First-principles data

hexagonal Mo1 S8 W3 in P-6m2, neutral S monovacancy (V_S) (site 2 of 4), pure-element reservoirs, 48-atom supercell | PBE+D3(BJ) | formation energy: 3.45 eV
monoclinic Mo4 S3 Se4 Te1 in Pm, neutral Te-on-Se antisite defect (Te_Se) (site 1 of 4), pure-element reservoirs, 24-atom supercell | r2SCAN+D3(BJ) | formation energy: 0.91 eV
A15 Nb3Ir, neutral Ir monovacancy (V_Ir), supercell of 32 atoms | TPSS | density of states within about 0.4 eV of the Fermi level: 0.854 states/eV per atom
rock-salt YN in Fm-3m, Hf substitutional on Y (Hf_Y), 1 out of 16 | DFT-PBEsol (remark: doubtful) | substitution energy: -0.72 eV
tetragonal C1 N1 Nb1 Ti1 in I-4m2 | MACE-MPA-0 (machine-learned potential) | transverse speed of sound in a polycrystal: 5.173 km/s | elastic Debye temperature: 782.6 K
orthorhombic Pd1 Sb1 Sc1 in Imm2, Au substitutional on Pd (Au_Pd), (110) biaxial strain ε∥ = +0.75% (ordered-cell indexing), 1 of 8 sublattice sites | DFT-PBEsol | calculated gap between filled and empty levels: 0.000 eV
tetragonal C1 O4 Sn1(100) in I-4, 9.7 Å slab | HSE06@PBE | ionization potential: 9.70 eV
sinoite (Si2N2O), S substitutional on N (S_N), 1 out of 16 | PET-OMat-S+D3(BJ) (machine-learned potential) | substitution energy: 3.47 eV
monoclinic Ge1 Ni2 Si1(001) in P21, 9.2 Å slab | DFT-PBE | density of states within about 0.2 eV of the Fermi level: 0.319 states/eV per atom
fcc Ti(111), 4.7 Å slab | DFT-PBE | density of states within about 0.2 eV of the Fermi level: 2.149 states/eV per atom
trigonal Mg1 O4 Zn3(11-20) in P3m1, 4.9 Å slab | DFT-PBEsol | ionization potential: 5.84 eV
In5P3Bi2 in I-4m2 | MACE-MPA-0 (machine-learned potential) | volume: 31.4 Å³ per atom
rhombohedral Al1 Ga3 In4 O12 in R3 | MACE-MPA-0 (machine-learned potential) | volume: 11.4 Å³ per atom
orthorhombic Hf3 P8 Si3 in Imm2, Ta substitutional on Hf (Ta_Hf) (site 1 of 2), 1 out of 6 | DFT-PBEsol (remark: doubtful: it includes the strain energy of another functional's geometry) | substitution energy: 0.89 eV
LiCuZr4S8 in I-4m2, neutral S vacancy (next to 1 Cu and 3 Zr), 28-atom cell | DFT-r2SCAN (remark: doubtful: the average over energy may be far from the value at the Fermi level itself, and can even change the other way) | density of states within about 0.4 eV of the Fermi level: 0.426 states/eV per atom
trigonal Nb4 Se7 Te1 in P3m1, neutral Te-on-Se antisite defect (Te_Se) (site 2 of 7), pure-element reservoirs, 36-atom supercell | DFT-PBE (remark: doubtful: it includes the strain energy of another functional's geometry) | formation energy: 0.90 eV
tetrataenite (NiFe), (110) surface, 7.0 Å slab | DFT-PBEsol | surface energy: 2.77 J/m²
cubic Pb4 S1 Se3 in Pm-3m | WC | shear modulus (Hill average): 30.84 GPa | Young's modulus (Hill average): 78.24 GPa | energy of mixing from PbS and PbSe in the Fm-3m structure: 10.27 meV/atom | Poisson's ratio (Hill average): 0.269 | longitudinal speed of sound in a polycrystal: 3.483 km/s | transverse speed of sound in a polycrystal: 1.960 km/s
monoclinic S8 Sn2 Ti1 Zr1 in C2/m | DFT-PBEsol | mean distance from Sn to its 6 nearest neighbours: 2.573 Å | mean distance from Zr to its 6 nearest neighbours: 2.558 Å
tetragonal B2 N1 P1 in P-4m2, S substitutional on P (S_P), doped with 25% sulfur | DFT-PBE | lattice constant a: 2.906 Å | lattice constant c: 4.136 Å | mean distance from the doped site to its 4 nearest neighbours: 1.933 Å | change in volume per atom: -0.493 %
trigonal Ba1 Ca1 Ga4 P4 in P-3m1 | DFT-PBE | volume: 22.8 Å³ per atom
triclinic B4 Rb4 S3 Se9 in P1 | DFT (LDA) | calculated band gap: 1.43 eV
cubic B6 Ba1 in Pm-3m, Sr substitutional on Ba (Sr_Ba), 1 out of 4 | DFT-r2SCAN | lattice constant a: 4.250 Å | mean distance from the doped site to its 24 nearest neighbours: 3.127 Å | change in volume per atom: -1.279 %
rhombohedral Hf1 Se4 Zr1(11-20) in R-3m, 4.9 Å slab | DFT-PBEsol | surface energy: 0.03 J/m²